First-principles data

formula, space group, system, theory, remark, result
tetragonal Ga2Se3, I41md, "Bi-for-Se substitution (3-fold site), 1 in 24", HSE06, doubtful: it includes the strain energy of another functional's geometry, substitutional energy 2.40 eV
monoclinic Ag4CdGe2S7, Cc, "Ga-for-Ge substitution (site 1 of 2), 1 in 4", r2SCAN+rVV10, -, substitutional energy -0.21 eV
tetragonal Ta3In(110) surface, P4/mmm, 7.2 Å film, HSE06, doubtful: it includes the strain energy of another functional's geometry, E_surf 2.17 J/m^2
monoclinic HfSi2, C2/c, "Sn-for-Si substitution (next to 4 Hf and 4 Si), 1 in 20", r²SCAN, -, substitutional energy 0.90 eV
tetragonal YB4, P4/mbm, "N-for-B substitution (site 1 of 3), 1 in 32", BEEF-vdW, doubtful: it includes the strain energy of another functional's geometry, substitutional energy 2.68 eV
orthorhombic CoTeO3(001) surface, Pnma, 10.5 Å film, PBEsol, not the ground state; doubtful: the result may have an error that comes from the set-up or the analysis, largest local magnetic moment (spin contribution) 2.463 μ_B
trigonal HfNbPtS6, P3m1, "neutral Pt self-interstitial, 36-atom cell", LDA, -, electronic DOS in a window of about ±0.4 eV centered on the Fermi energy 0.278 states/eV per atom
monoclinic wolframite ScNbO4, -, "Ir-for-Sc substitution, 1 in 8", r²SCAN, -, substitutional energy 8.72 eV
fcc Fe, Fm-3m, "substitutional Al impurity, 1 in 27", r2SCAN+rVV10, -, substitutional energy -0.85 eV
tetragonal Ni6InSb, P4/mmm, "neutral Sb-on-Ni antisite (next to 8 Ni and 4 Sb), 32-atom cell, from the pure elements", LDA, doubtful: it includes the strain energy of another functional's geometry, formation enthalpy 2.33 eV
Cu3AsS4, I-42m, -, r2SCAN+rVV10, -, electronic DOS in a window of about ±0.4 eV centered on the Fermi energy 0.167 states/eV per atom
monoclinic Y2Hf2N3, C2/m, "neutral Y vacancy, 35-atom cell", r²SCAN, -, electronic DOS in a window of about ±0.4 eV centered on the Fermi energy 0.360 states/eV per atom